Calculated properties

## BaAu2(SO4)4 (C2/m), (10-1) surface, ending in 2 O over 2 O and S2O2
r²SCAN results
surface formation energy: 0.17 J/m^2